tetragonal TiIrPdAl (space group I-4m2, tetragonal) by r2SCAN => avg. Bader vol. (Ti) 9.1 Å^3, avg. Bader vol. (Ir) 24.2 Å^3, avg. Bader vol. (Pd) 18.3 Å^3, avg. Bader vol. (Al) 6.3 Å^3
orthorhombic ordered Mg0.5Zn0.5Te (space group Pmn2_1, orthorhombic) by r2SCAN+rVV10 => avg. Bader vol. (Mg) 7.5 Å^3, avg. Bader vol. (Zn) 17.2 Å^3, avg. Bader vol. (Te) 49.1 Å^3
monoclinic Na3AgSn2O6 (space group C2/m, monoclinic) by r2SCAN => avg. Bader vol. (Na) 8.1 Å^3, avg. Bader vol. (Ag) 17.6 Å^3, avg. Bader vol. (Sn) 10.3 Å^3, avg. Bader vol. (O) 14.4 Å^3
tetragonal Lu4CoB13 (space group P4/mnc, tetragonal) by r2SCAN => avg. Bader vol. (Lu) 11.8 Å^3, avg. Bader vol. (Co) 10.1 Å^3, avg. Bader vol. (B) 9.0 Å^3
monoclinic Ca4CoNi2C5 (space group C2/m, monoclinic) by r2SCAN => avg. Bader vol. (Ca) 13.7 Å^3, avg. Bader vol. (Co) 18.7 Å^3, avg. Bader vol. (Ni) 19.0 Å^3, avg. Bader vol. (C) 15.1 Å^3
rhombohedral Tl3VSb3Se8 (space group R-3m, rhombohedral) by r2SCAN+rVV10 => avg. Bader vol. (Tl) 30.0 Å^3, avg. Bader vol. (V) 11.2 Å^3, avg. Bader vol. (Sb) 21.6 Å^3, avg. Bader vol. (Se) 30.8 Å^3
MnPd4PtAs (space group P4/mmm) by r2SCAN => avg. Bader vol. (Mn) 10.7 Å^3, avg. Bader vol. (Pd) 16.4 Å^3, avg. Bader vol. (Pt) 18.8 Å^3, avg. Bader vol. (As) 14.1 Å^3
Ba3Sb2O (space group Cmcm) by r2SCAN+rVV10 => avg. Bader vol. (Ba) 28.7 Å^3, avg. Bader vol. (Sb) 49.4 Å^3, avg. Bader vol. (O) 17.3 Å^3